First-principles data

Li2CdSe2 in #160 / r2SCAN / Pekar factor 1/ε∞ − 1/ε_0 for hot-carrier cooling: 0.0860